{"compound": "Hf-Ti-In compound Hf5Ti2In5", "space_group": "#12", "method": "DFT (r2SCAN)", "magnitude of the Ti spin magnetic moment with spin-orbit coupling [μB]": 0.57}
{"compound": "TlIn2TiBr6 (thallium indium titanium bromide)", "space_group": "#2", "method": "r2SCAN+U+rVV10", "magnitude of the Ti spin magnetic moment with spin-orbit coupling [μB]": 0.88, "total spin moment (SOC included) [μB per formula unit]": 1.00}
{"compound": "LiNpZrSe4 (lithium neptunium zirconium selenide)", "space_group": "#74", "method": "r2SCAN+rVV10", "magnitude of the Np spin magnetic moment with spin-orbit coupling [μB]": 3.47, "total spin moment (SOC included) [μB per formula unit]": 3.86}
{"compound": "Pu3Br7Cl", "space_group": "#156", "method": "r2SCAN+rVV10", "magnitude of the Pu spin magnetic moment with spin-orbit coupling [μB]": 4.86, "total spin moment (SOC included) [μB per formula unit]": 15.57}